According to r²SCAN+rVV10, Sr(ClO$_{2}$)$_{2}$ (space group C2/m, #12) has a formation energy from the elements of -0.98 eV per atom.
According to DFT (r2SCAN), CsRh$_{2}$Cd$_{4}$ (space group P4/mmm, #123) has a density of 6.77 g/cm3, a decomposition energy ΔE$_{d}$ (compound minus competing phases) of 109 meV atom⁻¹, a cohesive energy of 2.32 eV per atom and a DOS(E$_{F}$) of 0.45 per eV per atom.
According to DFT (r2SCAN), CsPdPb (space group P21/m) has a minimum over directions of the r2SCAN phonon-limited resistivity ρ at 300 K of 29.39 μΩ cm, a r2SCAN electrical resistivity anisotropy ratio (max/min) of 61.92, a Ziman resistivity ρ$_{e}$-ph at T = 77 K (r²SCAN) of 14.89 μΩ cm, a phonon-limited (1/ρ)(dρ/dT) at T = 300 K from r2SCAN of 0.337 % per K, a Drude momentum relaxation time at T = 300 K calculated with r²SCAN of 10.4 fs and an intraband plasma energy at the r2SCAN level of 2.74 eV.
At the PBEsol, Reuss's bound at 300 K level, Dy$_{2}$AuAl$_{6}$Si$_{4}$ (space group R$\bar{3}$m, #166) shows a B$_{R}$ (300 K, PBEsol) of 87.1 GPa.